First-principles data

DFT (r2SCAN) run on CuGeSiP3 (Cm), (20-1) slab finished: surface energy = 0.83 J/m2
DFT (r2SCAN) run on CaY4Zn5 (P4/mmm) finished: elongation of the equilibrium shape = 1, flatness of the equilibrium shape = 1.08, mean surface energy of the equilibrium shape = 1.097 J/m², formation energy of a 5 nm particle = -0.158 eV per atom, sphericity of the equilibrium shape = 0.94